compound, symmetry, case, observed, functional, remark, result
SeTe5Zn6, P3m1, under uniaxial strain of -2% in the [1-100] direction, -, HSE06@PBE, -, computed band-gap energy 1.47 eV
AsBrW, -, "2D slab, biaxial strain ε∥ = +1%", -, PBEsol, -, E(ε) − E(0) 2.105 meV per atom; average in-plane stress (tensile positive) 1.120 N/m
Cu2GeO4, I-42m, -, -, r2SCAN+rVV10, -, density of states within about 0.2 eV of the Fermi energy 0.395 states/eV per atom
ordered Cs0.75Rb1.25O, Cm, "Cm-ordered, unlike-pair fraction 42%", -, r2SCAN, doubtful: it includes the strain energy of another functional's geometry, ΔE relative to the Cm ordered structure (58% unlike pairs) 0.335 meV per atom
Se6Sn2Ti, R-3, -, -, LDA, -, density of states within about 0.2 eV of the Fermi energy 0.481 states/eV per atom
InBN2, Cm, -, -, r2SCAN0, -, computed Eg^dir 2.904 eV
cubic cesium tin iodide, Pm-3m, -, -, PBE, -, Voigt-Reuss-Hill Poisson ratio ν_VRH 0.297; polycrystalline P-wave velocity 2.444 km s⁻¹; transverse sound velocity vt of the polycrystalline aggregate 1.314 km s⁻¹; Debye temperature ΘD from the average sound velocity 118.4 K
anatase (titanium dioxide), -, -1% (100) biaxial strain, -, SevenNet-l3i5 (machine-learned potential), -, minimum optical phonon frequency ω_min at the Γ point (imaginary modes negative) 91.30 1/cm
indium(III) oxide, C2/m, -, In2O3 (Ia-3): formation enthalpy = -222.47 kcal/mol (298 K), PBE+D3(BJ), doubtful: it includes the strain energy of another functional's geometry, enthalpy of formation -1.57 eV/atom
CuNb, R-3m, -, -, PBE, -, density of states within about 0.2 eV of the Fermi energy 0.894 states/eV per atom
YAl3O6, R3, -, -, HSE06@PBE, -, computed band-gap energy 6.72 eV
ordered Ge2.5Si0.5N4, I-4, "+1% (001) biaxial strain, out-of-plane dimension fixed", -, PBEsol, doubtful, hole eff. mass (directional harmonic avg.) 1.445 mₑ; E(ε) − E(0) 2.551 meV per atom